Pt, Co_{Pt} defect, 1 out of 27
functional: DFT-PBE
lattice constant a: 3.953 Å
mean distance from the doped site to its 12 nearest neighbours: 2.757 Å
change in volume per atom: -0.813 %

alpha-AlLiO2, Li_{i}[0] defect, supercell of 52 atoms
functional: DFT-PBEsol
computed widest gap near the Fermi level: 6.375 eV
computed gap between filled and empty levels: 0.000 eV

TiZr2HfO8 (Pm, No. 6), Va_{Zr}[0] defect (site 2 of 2), supercell of 24 atoms
functional: DFT (LDA)
net spin moment of the cell: 3.999 μB
largest spin moment on one atom: 0.432 μB

Hf2ZrS3Se3 (P3m1), Y substituting for Zr, 1 in 4
functional: PBE+D3(BJ)
computed gap between filled and empty levels: 0.000 eV

Hf5Sc (10-10) surface (P-62m, No. 189), slab thickness = 9.5 Å
functional: DFT-PBEsol
work function: 3.3 eV

AuIrMo6 (Pm-3, No. 200), Pt_{Au} defect, 1 out of 4
functional: r2SCAN+D3(BJ)-ATM
remark: doubtful: the average over energy may be far from the value at the Fermi level itself, and can even change the other way
density of states within about 0.4 eV of the Fermi level: 0.998 states/eV per atom

Ni4AlLiSe8 (I-4m2, No. 119), Se_{Ni}[0] defect, supercell of 28 atoms
functional: DFT-PBEsol
mean outward shift of the defect site's first shell of neighbours: 0.211 Å
largest shift of a host atom: 0.236 Å

GeSnO4 (Cmmm), V substituting for Ge, 1 in 4
functional: vdW-DF-cx+U
net spin moment of the cell: 1 μB
largest spin moment on one atom: 1.043 μB

Cd2PCl (11-20) surface (R3m, No. 160), slab thickness = 8.6 Å
functional: WC
remark: doubtful: it includes the strain energy of another functional's geometry
surface energy: 0.3 J/m²

Zn2HgCdSeS3 (Pm, No. 6)
functional: DFT (LDA)
mean electron mass: 0.06 electron masses

MnAu4 (I4/m), (110) surface, 9.1 Å film
functional: DFT (LDA)
density of states within about 0.2 eV of the Fermi level: 0.403 states/eV per atom
spin polarisation near the Fermi level: -24.18 %
largest spin moment on one atom: 3.937 μB

AlGa2PAs2 (11-20) surface (P3m1, No. 156), slab thickness = 4.0 Å
functional: DFT-PBEsol
ionization potential: 5.5 eV

ordered Ga0.5Al0.5N (100) surface (Pmn21, No. 31), slab thickness = 4.8 Å
functional: HSE06@PBE
computed band gap: 2.8 eV

Pb5S4Se (R-3m), (11-20) surface, 6.3 Å film
functional: DFT-PBE
work function: 4.1 eV

ordered NbAs0.5P0.5 (010) surface (Imm2, No. 44), slab thickness = 5.2 Å
functional: DFT-PBEsol
remark: doubtful: it includes the strain energy of another functional's geometry
surface energy: 2.7 J/m²

MnCoAl2 (P4/mmm), (110) surface, 7.9 Å film
functional: DFT-PBE
work function: 4.5 eV